First-principles data

With B3LYP-D4/C-PCM with no outer waters, we obtain for the uncharged aqueous species [Mn(OH)3(H2O)3] (high-spin octahedral, S = 2) a O-H bond length of the most positive H of 0.972 Å, a zero-point energy of 289.7 kJ/mol and a coordination number of Mn of 6. Calculations on a 5-atom Ir cluster on Cu(100) (unreacted with the surface) with r2SCAN+rVV10 (remark: this method missed its lab check; a larger cell may hold a lower, longer shape) yield an energy of the heaped or upright form less the flat-lying form of 0.76 eV. With r2SCAN+rVV10//rev-vdW-DF2, we obtain for the sublimation 1/2 Hf2(C6H18N4Si)2(NMe2)4(s) → HfC10H30N6Si(g) (C6H18N4Si has SMILES CN(C)[Si]([N-2])(N(C)C)N(C)C) (molecular crystal, SG P21/c, 2 f.u./primitive cell) (remark: the same calculation in rev-vdW-DF2 missed its lab check on differences between like compounds) a static sublimation energy (no vibrations) of 318.4 kJ/mol and a sublimation enthalpy at 298 K of 314.3 kJ/mol. With RPBE ΔSCF on r2SCAN+rVV10 geometries, we obtain for a C atom (in C2H6Al; bonded to 3 H and Al) of reacted AlMe3 (split into C2H6Al (on O and Ru) and CH3 (on Ru)) on (0001) face of ruthenium with 25% of its hcp hollows filled by oxygen in a 2×2 superstructure (0.99 nm⁻² coverage) (remark: its lab check passed, but had no case like this; other products may be lower) a core-level C 1s binding energy (from the Fermi level, calibrated to one measured line) of 283.55 eV.